DFT results

## junction between CdZnO (25% Cd) and CdZnO (6.25% Cd) on In₀.₃₁₂₅Ga₀.₆₈₇₅N(0001)
HSE06 + SOC results
Ec(Cd₀.₀₆₂₅Zn₀.₉₃₇₅O) - Ec(Cd₀.₂₅Zn₀.₇₅O): 0.359 eV
theoretical energy gap of Cd₀.₂₅Zn₀.₇₅O: 1.896 eV
theoretical energy gap of Cd₀.₀₆₂₅Zn₀.₉₃₇₅O: 2.302 eV

## junction between GaN and AlGaN (62.5% Al) on GaN(0001)
HSE06 + SOC results
Ec(Al₀.₆₂₅Ga₀.₃₇₅N) - Ec(GaN): 0.719 eV
theoretical energy gap of GaN: 3.223 eV
theoretical energy gap of Al₀.₆₂₅Ga₀.₃₇₅N: 4.310 eV

## junction between AlGaSb (12.5% Al) and In₀.₈₁₂₅Al₀.₁₈₇₅As₀.₇₅Sb₀.₂₅ on GaSb(001)
HSE06 + SOC results
Ec(In₀.₈₁₂₅Al₀.₁₈₇₅As₀.₇₅Sb₀.₂₅) - Ec(Al₀.₁₂₅Ga₀.₈₇₅Sb): -0.699 eV
Ev(Al₀.₁₂₅Ga₀.₈₇₅Sb) - Ev(In₀.₈₁₂₅Al₀.₁₈₇₅As₀.₇₅Sb₀.₂₅): 0.416 eV
theoretical energy gap of Al₀.₁₂₅Ga₀.₈₇₅Sb: 0.716 eV
theoretical energy gap of In₀.₈₁₂₅Al₀.₁₈₇₅As₀.₇₅Sb₀.₂₅: 0.434 eV

## junction between SrGeO₃ and SrTiO₃ on SrTiO₃(001)
a dielectric-dependent hybrid + SOC results
remark: this method failed a lab check: barrier for electrons
Ec(SrTiO₃) - Ec(SrGeO₃): 1.383 eV

## junction between MgSeTe (81.25% Te) and InAlSb (31.25% In) on MgSe₀.₁₈₇₅Te₀.₈₁₂₅(110)
HSE06 + SOC results
remark: this method failed a lab check: barrier for electrons
Ec(In₀.₃₁₂₅Al₀.₆₈₇₅Sb) - Ec(MgSe₀.₁₈₇₅Te₀.₈₁₂₅): -0.239 eV

## junction between InAsP (31.25% P) and HgZnTe (25% Hg) on GaSb(110)
HSE06 + SOC results
remark: this method failed a lab check: barrier for electrons
Ec(Hg₀.₂₅Zn₀.₇₅Te) - Ec(InAs₀.₆₈₇₅P₀.₃₁₂₅): 1.061 eV

## junction between InGaAs (31.25% In) and AlGaAs (93.75% Al) on GaAs(001)
HSE06 + SOC results
Ec(Al₀.₉₃₇₅Ga₀.₀₆₂₅As) - Ec(In₀.₃₁₂₅Ga₀.₆₈₇₅As): 0.437 eV
Ev(In₀.₃₁₂₅Ga₀.₆₈₇₅As) - Ev(Al₀.₉₃₇₅Ga₀.₀₆₂₅As): 0.653 eV
theoretical energy gap of In₀.₃₁₂₅Ga₀.₆₈₇₅As: 0.878 eV
theoretical energy gap of Al₀.₉₃₇₅Ga₀.₀₆₂₅As: 1.968 eV

## junction between SiGe (34.375% Ge) and SiGe (18.75% Ge) on Si₀.₈₁₂₅Ge₀.₁₈₇₅(001)
HSE06 + SOC results
Ec(Si₀.₈₁₂₅Ge₀.₁₈₇₅) - Ec(Si₀.₆₅₆₂₅Ge₀.₃₄₃₇₅): -0.087 eV
Ev(Si₀.₆₅₆₂₅Ge₀.₃₄₃₇₅) - Ev(Si₀.₈₁₂₅Ge₀.₁₈₇₅): 0.160 eV
theoretical energy gap of Si₀.₆₅₆₂₅Ge₀.₃₄₃₇₅: 0.967 eV
theoretical energy gap of Si₀.₈₁₂₅Ge₀.₁₈₇₅: 1.040 eV

## junction between Ge and In₀.₁₈₇₅Al₀.₂₅Ga₀.₅₆₂₅As on Ge(110)
HSE06 + SOC results
remark: this method failed a lab check: barrier for electrons
Ec(In₀.₁₈₇₅Al₀.₂₅Ga₀.₅₆₂₅As) - Ec(Ge): 0.086 eV

## junction between GaP and AlGaP (31.25% Al) on GaP(110)
HSE06 + SOC results
Ec(Al₀.₃₁₂₅Ga₀.₆₈₇₅P) - Ec(GaP): -0.185 eV
Ev(GaP) - Ev(Al₀.₃₁₂₅Ga₀.₆₈₇₅P): 0.178 eV
theoretical energy gap of GaP: 2.218 eV
theoretical energy gap of Al₀.₃₁₂₅Ga₀.₆₈₇₅P: 2.211 eV

## junction between InP and In₀.₇₅Ga₀.₂₅As₀.₈₇₅P₀.₁₂₅ on InP(110)
HSE06 + SOC results
Ec(In₀.₇₅Ga₀.₂₅As₀.₈₇₅P₀.₁₂₅) - Ec(InP): -0.330 eV
Ev(InP) - Ev(In₀.₇₅Ga₀.₂₅As₀.₈₇₅P₀.₁₂₅): -0.475 eV
theoretical energy gap of InP: 1.384 eV
theoretical energy gap of In₀.₇₅Ga₀.₂₅As₀.₈₇₅P₀.₁₂₅: 0.578 eV

## junction between GaAs and Al₀.₉₃₇₅Ga₀.₀₆₂₅As₀.₆₂₅P₀.₃₇₅ on GaAs(001)
HSE06 + SOC results
Ec(Al₀.₉₃₇₅Ga₀.₀₆₂₅As₀.₆₂₅P₀.₃₇₅) - Ec(GaAs): -0.044 eV
Ev(GaAs) - Ev(Al₀.₉₃₇₅Ga₀.₀₆₂₅As₀.₆₂₅P₀.₃₇₅): 0.667 eV
theoretical energy gap of GaAs: 1.304 eV
theoretical energy gap of Al₀.₉₃₇₅Ga₀.₀₆₂₅As₀.₆₂₅P₀.₃₇₅: 1.927 eV

## junction between Al₀.₉₃₇₅Ga₀.₀₆₂₅As₀.₇₅Sb₀.₂₅ and In₀.₃₇₅Ga₀.₆₂₅As₀.₅₆₂₅Sb₀.₄₃₇₅ on InP(001)
HSE06 + SOC results
Ec(In₀.₃₇₅Ga₀.₆₂₅As₀.₅₆₂₅Sb₀.₄₃₇₅) - Ec(Al₀.₉₃₇₅Ga₀.₀₆₂₅As₀.₇₅Sb₀.₂₅): -0.432 eV
Ev(Al₀.₉₃₇₅Ga₀.₀₆₂₅As₀.₇₅Sb₀.₂₅) - Ev(In₀.₃₇₅Ga₀.₆₂₅As₀.₅₆₂₅Sb₀.₄₃₇₅): -0.651 eV
theoretical energy gap of Al₀.₉₃₇₅Ga₀.₀₆₂₅As₀.₇₅Sb₀.₂₅: 1.506 eV
theoretical energy gap of In₀.₃₇₅Ga₀.₆₂₅As₀.₅₆₂₅Sb₀.₄₃₇₅: 0.423 eV

## junction between MgZnO (37.5% Mg) and ZnO on In₀.₃₁₂₅Al₀.₆₈₇₅N(0001)
HSE06 + SOC results
Ec(ZnO) - Ec(Mg₀.₃₇₅Zn₀.₆₂₅O): -0.541 eV
theoretical energy gap of Mg₀.₃₇₅Zn₀.₆₂₅O: 3.340 eV
theoretical energy gap of ZnO: 2.475 eV

## junction between AlGaN (31.25% Al) and GaN on AlN(0001)
HSE06 + SOC results
Ec(GaN) - Ec(Al₀.₃₁₂₅Ga₀.₆₈₇₅N): -0.369 eV
theoretical energy gap of Al₀.₃₁₂₅Ga₀.₆₈₇₅N: 3.965 eV
theoretical energy gap of GaN: 3.325 eV

## junction between In₀.₆₈₇₅Ga₀.₃₁₂₅As₀.₆₈₇₅Sb₀.₃₁₂₅ and GaSb on GaSb(001)
HSE06 + SOC results
Ec(GaSb) - Ec(In₀.₆₈₇₅Ga₀.₃₁₂₅As₀.₆₈₇₅Sb₀.₃₁₂₅): 0.731 eV
Ev(In₀.₆₈₇₅Ga₀.₃₁₂₅As₀.₆₈₇₅Sb₀.₃₁₂₅) - Ev(GaSb): -0.294 eV
theoretical energy gap of In₀.₆₈₇₅Ga₀.₃₁₂₅As₀.₆₈₇₅Sb₀.₃₁₂₅: 0.153 eV
theoretical energy gap of GaSb: 0.589 eV

## junction between ZnMgSe (56.25% Zn) and HgMgS (18.75% Hg) on GaAs(001)
HSE06 + SOC results
Ec(Hg₀.₁₈₇₅Mg₀.₈₁₂₅S) - Ec(Zn₀.₅₆₂₅Mg₀.₄₃₇₅Se): -0.377 eV
Ev(Zn₀.₅₆₂₅Mg₀.₄₃₇₅Se) - Ev(Hg₀.₁₈₇₅Mg₀.₈₁₂₅S): 0.802 eV
theoretical energy gap of Zn₀.₅₆₂₅Mg₀.₄₃₇₅Se: 2.770 eV
theoretical energy gap of Hg₀.₁₈₇₅Mg₀.₈₁₂₅S: 3.195 eV

## junction between MgSTe (25% Te) and InP on InP(110)
HSE06 + SOC results
remark: this method failed a lab check: barrier for electrons
Ec(InP) - Ec(MgS₀.₇₅Te₀.₂₅): -0.794 eV

## junction between InAlP (50% In) and GaPSb (31.25% Sb) on GaAs(001)
HSE06 + SOC results
Ec(GaP₀.₆₈₇₅Sb₀.₃₁₂₅) - Ec(In₀.₅Al₀.₅P): 0.176 eV
Ev(In₀.₅Al₀.₅P) - Ev(GaP₀.₆₈₇₅Sb₀.₃₁₂₅): -0.920 eV
theoretical energy gap of In₀.₅Al₀.₅P: 2.199 eV
theoretical energy gap of GaP₀.₆₈₇₅Sb₀.₃₁₂₅: 1.456 eV

## junction between SiGe (25% Ge) and SiGe (3.125% Ge) on Si₀.₇₅Ge₀.₂₅(110)
HSE06 + SOC results
Ec(Si₀.₉₆₈₇₅Ge₀.₀₃₁₂₅) - Ec(Si₀.₇₅Ge₀.₂₅): -0.118 eV
Ev(Si₀.₇₅Ge₀.₂₅) - Ev(Si₀.₉₆₈₇₅Ge₀.₀₃₁₂₅): 0.138 eV
theoretical energy gap of Si₀.₇₅Ge₀.₂₅: 1.035 eV
theoretical energy gap of Si₀.₉₆₈₇₅Ge₀.₀₃₁₂₅: 1.056 eV

## junction between KTaO₃ and YAl₀.₂₅In₀.₇₅O₃ on SrTiO₃(001)
a dielectric-dependent hybrid + SOC results
remark: this method failed a lab check: barrier for electrons
Ec(YAl₀.₂₅In₀.₇₅O₃) - Ec(KTaO₃): 1.913 eV

## junction between AlGaAs (75% Al) and AlGaAs (31.25% Al) on GaAs(001)
HSE06 + SOC results
Ec(Al₀.₃₁₂₅Ga₀.₆₈₇₅As) - Ec(Al₀.₇₅Ga₀.₂₅As): 0.012 eV
Ev(Al₀.₇₅Ga₀.₂₅As) - Ev(Al₀.₃₁₂₅Ga₀.₆₈₇₅As): -0.255 eV
theoretical energy gap of Al₀.₇₅Ga₀.₂₅As: 1.961 eV
theoretical energy gap of Al₀.₃₁₂₅Ga₀.₆₈₇₅As: 1.718 eV

## junction between Al₀.₀₆₂₅Ga₀.₉₃₇₅As₀.₁₈₇₅Sb₀.₈₁₂₅ and AlGaSb (37.5% Al) on InAs(001)
HSE06 + SOC results
Ec(Al₀.₃₇₅Ga₀.₆₂₅Sb) - Ec(Al₀.₀₆₂₅Ga₀.₉₃₇₅As₀.₁₈₇₅Sb₀.₈₁₂₅): 0.498 eV
Ev(Al₀.₀₆₂₅Ga₀.₉₃₇₅As₀.₁₈₇₅Sb₀.₈₁₂₅) - Ev(Al₀.₃₇₅Ga₀.₆₂₅Sb): 0.066 eV
theoretical energy gap of Al₀.₀₆₂₅Ga₀.₉₃₇₅As₀.₁₈₇₅Sb₀.₈₁₂₅: 0.500 eV
theoretical energy gap of Al₀.₃₇₅Ga₀.₆₂₅Sb: 1.064 eV

## junction between GaAsP (81.25% P) and ZnSSe (62.5% Se) on ZnS₀.₉₃₇₅Te₀.₀₆₂₅(110)
HSE06 + SOC results
remark: this method failed a lab check: barrier for electrons
Ec(ZnS₀.₃₇₅Se₀.₆₂₅) - Ec(GaAs₀.₁₈₇₅P₀.₈₁₂₅): 0.019 eV

## junction between GaPSb (87.5% Sb) and InAs on GaSb(001)
HSE06 + SOC results
Ec(InAs) - Ec(GaP₀.₁₂₅Sb₀.₈₇₅): -0.768 eV
Ev(GaP₀.₁₂₅Sb₀.₈₇₅) - Ev(InAs): 0.535 eV
theoretical energy gap of GaP₀.₁₂₅Sb₀.₈₇₅: 0.495 eV
theoretical energy gap of InAs: 0.263 eV

## junction between SiGe (71.875% Ge) and Si on Si₀.₂₅Ge₀.₇₅(110)
HSE06 + SOC results
Ec(Si) - Ec(Si₀.₂₈₁₂₅Ge₀.₇₁₈₇₅): -0.445 eV
Ev(Si₀.₂₈₁₂₅Ge₀.₇₁₈₇₅) - Ev(Si): 0.406 eV
theoretical energy gap of Si₀.₂₈₁₂₅Ge₀.₇₁₈₇₅: 0.948 eV
theoretical energy gap of Si: 0.909 eV

## junction between Al₀.₇₅Ga₀.₂₅As₀.₁₈₇₅P₀.₈₁₂₅ and Al₀.₆₈₇₅Ga₀.₃₁₂₅As₀.₄₃₇₅P₀.₅₆₂₅ on GaP(001)
HSE06 + SOC results
Ec(Al₀.₆₈₇₅Ga₀.₃₁₂₅As₀.₄₃₇₅P₀.₅₆₂₅) - Ec(Al₀.₇₅Ga₀.₂₅As₀.₁₈₇₅P₀.₈₁₂₅): 0.056 eV
Ev(Al₀.₇₅Ga₀.₂₅As₀.₁₈₇₅P₀.₈₁₂₅) - Ev(Al₀.₆₈₇₅Ga₀.₃₁₂₅As₀.₄₃₇₅P₀.₅₆₂₅): -0.230 eV
theoretical energy gap of Al₀.₇₅Ga₀.₂₅As₀.₁₈₇₅P₀.₈₁₂₅: 2.032 eV
theoretical energy gap of Al₀.₆₈₇₅Ga₀.₃₁₂₅As₀.₄₃₇₅P₀.₅₆₂₅: 1.858 eV

## Hg0.4375Cd0.5625Te/CdSe0.3125Te0.6875 on CdTe(001)
HSE06 + SOC results
Ec(CdSe₀.₃₁₂₅Te₀.₆₈₇₅) - Ec(Hg₀.₄₃₇₅Cd₀.₅₆₂₅Te): 0.283 eV
Ev(Hg₀.₄₃₇₅Cd₀.₅₆₂₅Te) - Ev(CdSe₀.₃₁₂₅Te₀.₆₈₇₅): 0.260 eV
theoretical energy gap of Hg₀.₄₃₇₅Cd₀.₅₆₂₅Te: 0.516 eV
theoretical energy gap of CdSe₀.₃₁₂₅Te₀.₆₈₇₅: 1.059 eV

## junction between Al₀.₃₇₅Ga₀.₆₂₅As₀.₀₆₂₅Sb₀.₉₃₇₅ and In₀.₅Al₀.₅As₀.₅₆₂₅Sb₀.₄₃₇₅ on InAs(001)
HSE06 + SOC results
Ec(In₀.₅Al₀.₅As₀.₅₆₂₅Sb₀.₄₃₇₅) - Ec(Al₀.₃₇₅Ga₀.₆₂₅As₀.₀₆₂₅Sb₀.₉₃₇₅): -0.354 eV
Ev(Al₀.₃₇₅Ga₀.₆₂₅As₀.₀₆₂₅Sb₀.₉₃₇₅) - Ev(In₀.₅Al₀.₅As₀.₅₆₂₅Sb₀.₄₃₇₅): 0.342 eV
theoretical energy gap of Al₀.₃₇₅Ga₀.₆₂₅As₀.₀₆₂₅Sb₀.₉₃₇₅: 1.037 eV
theoretical energy gap of In₀.₅Al₀.₅As₀.₅₆₂₅Sb₀.₄₃₇₅: 1.024 eV

## junction between InAlP (12.5% In) and GaP on Al₀.₈₁₂₅Ga₀.₁₈₇₅P(001)
HSE06 + SOC results
Ec(GaP) - Ec(In₀.₁₂₅Al₀.₈₇₅P): 0.479 eV
Ev(In₀.₁₂₅Al₀.₈₇₅P) - Ev(GaP): -0.448 eV
theoretical energy gap of In₀.₁₂₅Al₀.₈₇₅P: 2.132 eV
theoretical energy gap of GaP: 2.163 eV

## junction between KTaO₃ and KSbO₃ on SrTiO₃(001)
a dielectric-dependent hybrid + SOC results
remark: this method failed a lab check: barrier for electrons
Ec(KSbO₃) - Ec(KTaO₃): -2.577 eV

## junction between KTaO₃ and Sr₀.₅Pb₀.₅Zr₀.₂₅Ti₀.₇₅O₃ on KTaO₃(001)
a dielectric-dependent hybrid + SOC results
remark: this method failed a lab check: barrier for electrons
Ec(Sr₀.₅Pb₀.₅Zr₀.₂₅Ti₀.₇₅O₃) - Ec(KTaO₃): -0.038 eV